hexagonal tungsten carbide (space group P-6m2), tantalum dissolved at low concentration; r2SCAN meta-GGA; solution energy of Ta on the W site: -0.56 eV; solution energy of Ta on the W site at saturation: 0.82 eV; ΔV per Ta-for-W substitution: 1.9 Å3; Ta–vacancy binding energy for Ta on the W site: 0.34 eV
erbium rhodium germanide (Er2Rh3Ge) (space group R-3m); r2SCAN meta-GGA; volume: 17 Å^3/atom
rubidium barium osmium oxide (Rb2BaOsO6) (space group R-3); r2SCAN meta-GGA; compression modulus: 63 GPa
intermetallic Ba2Au2In (space group C2/c), (100) face; r2SCAN meta-GGA; r²SCAN adsorption energy of H: -0.15 eV
C14 Laves phase Mg2Cu3Si, (10-12) face; r2SCAN meta-GGA (remark: on (10−12), C next to Cu, O to Mg); ΔE‡_diss(CO2*, r²SCAN): 1.05 eV; r2SCAN saddle-point energy for CO2 dissociation: -0.05 eV
tungsten iron silicide (W3Fe2Si3) (space group P63/mcm), (0001) face; r2SCAN meta-GGA; work function Φ: 4.3 eV
Pd2Al (space group Cmmm); r2SCAN meta-GGA; net magnetic moment μ: 0.0 Bohr magnetons per atom
SrBi2Ta2O9 (strontium bismuth tantalate) (space group I4/mmm); r2SCAN meta-GGA; volumetric mass density: 8.93 g/cm3; formation energy with respect to competing phases: 21 meV atom⁻¹; E_coh: 6.00 eV atom⁻¹ [measured: SrBi2Ta2O9 (orthorhombic layered perovskite, Cmc21): density = 8.785 g/cm³ (theoretical density from lattice constants)]